Calculated properties

## CdNi₄As₂ (space group P4₂/mnm, tetragonal)
r2SCAN meta-GGA results
mass density: 8.56 g/cm3
cohesive energy: 3.75 eV atom⁻¹
density of states at the Fermi energy: 0.528 per eV per atom

## Si: silicon with 3 B added and 2 Si removed, in charge state −1, structure 1fcb0b
r2SCAN meta-GGA results
relative energy (starting structure = 0): -1.11 eV

## Si in Al44Ga4N48
VASP (PBEsol, Makov-Payne) results
(+1/−1) charge transition level (CTL) depth: -0.388 eV
vertical (optical) ionisation energy: 1.07 eV

## Li5TiN3 (space group C2/m), C on N's site
the study of a defect (r²SCAN, against HSE06's band edges) results
defect formation energy E_f (EF at midgap, most favorable chemical potentials): 1.84 eV

## rubidium hydroxide (space group Pnma, orthorhombic)
HSE06 hybrid DFT results
theoretical smallest valence-to-conduction band separation at the same k-point: 5.03 eV

## negatively charged NV defect in diamond subjected to a strain ε = (−0.25%, −0.25%, 0%)
ΔSCF r²SCAN with transition dipole from the orbitals results
radiative decay time: 20.1 ns

## RuCaP (space group P4/nmm, tetragonal)
r2SCAN meta-GGA results
mass density: 5.16 g/cm3
energy relative to competing phases: 65 meV atom⁻¹
cohesive energy: 4.84 eV atom⁻¹
density of states at the Fermi energy: 0.69 per eV per atom

## CrUO₉S (space group P1̄, triclinic)
HSE06 hybrid DFT results
theoretical smallest valence-to-conduction band separation at the same k-point: 3.36 eV